Computed values

r²SCAN+rVV10 predicts that the reaction MoO2Cl2 → MoO2Cl* + Cl* at a full inhibitor layer of butanethiol (bound by BuSH + F* → C4H9S* + HF; 4.2 per nm²), less one molecule per cell, on amorphous HfO2 with 6.7 F per nm² (1.19 nm² cell) (remark: an unconfirmed saddle; one patch of a glass that a learned potential made; the slab has a lower form) has a d(Mo–F) of the reacting pair at the TS of 2.27 Å, a d(Cl–Hf) of the reacting pair at the TS of 2.69 Å, a d(Mo–Cl) of the reacting pair at the TS of 2.99 Å and a d(F–Hf) of the reacting pair at the TS of 2.05 Å. r²SCAN+rVV10 gives the reaction MoF6 → MoF5* + F* at a full inhibitor layer of aniline (bound by aniline → C6H6N* + ½ H2; 2.6 per nm²) on bare molybdenum(110) (in-plane cell area 1.54 nm²) (remark: the inhibitors move aside, over an unknown barrier) a shorter reacting Mo-F distance at the transition state of 2.11 Å, a TS Mo···F distance, longer reacting contact of 2.27 Å and a reacting Mo-Mo distance at the TS of 4.07 Å.